Computed values

DFT-HSE06 run on YAu2Si2 in I4/mmm, As substituting for Si, 1 in 10 finished: DOS within ~0.4 eV of E_F = 0.186 states/eV per atom
HSE12s run on titanium(II) telluride in P4/nmm, #129, neutral carbon at an interstitial site, 32-atom cell finished: DOS within ~0.4 eV of E_F = 0.504 states/eV per atom
r2SCAN+rVV10 run on NiGa5 in I4/mcm, #140 (remark: doubtful) finished: DOS within ~0.4 eV of E_F = 0.229 states/eV per atom
DFT-PBEsol run on Sc5BiTe4 in C2/m, #12, phosphorus at the tellurium position (site 1 of 2), 1 in 12 finished: DOS within ~0.4 eV of E_F = 0.599 states/eV per atom
DFT-HSE06 run on Zr2Nb2Fe4As3P in Pm, #6 finished: DOS within ~0.4 eV of E_F = 0.430 states/eV per atom
DFT-HSE06 run on ScUCo3Ge in P63mc, #186 finished: DOS within ~0.4 eV of E_F = 0.494 states/eV per atom
r2SCAN+rVV10 run on FePt3 in P63/mmc finished: DOS within ~0.4 eV of E_F = 0.724 states/eV per atom, largest on-site spin moment = 3.577 μ_B; vs measured: FePt3 (Cu3Au type, Pm-3m): ordered moment 3.3 μB (for Fe, atomically ordered, neutron diffraction)
DFT-HSE06 run on MgZr3Ir2NiGa2 in Amm2 finished: DOS within ~0.4 eV of E_F = 0.432 states/eV per atom
r2SCAN+SOC run on Zr6PtPd in Pm-3, #200 finished: DOS within ~0.4 eV of E_F = 1.054 states/eV per atom
HSEsol run on La4RhPd in P4/mcc, #124 finished: DOS within ~0.4 eV of E_F = 0.924 states/eV per atom
vdW-DF3-opt2 run on In3Te4 in P-43m, #215 finished: DOS within ~0.4 eV of E_F = 0.533 states/eV per atom
DFT-PBEsol run on V2CoNiSi2 in R-3m, #166, neutral vanadium-on-nickel antisite, 24-atom cell finished: DOS within ~0.4 eV of E_F = 0.855 states/eV per atom, net magnetic moment of the simulation cell (spin only) = 0.000 μ_B, largest on-site spin moment = 0.000 μ_B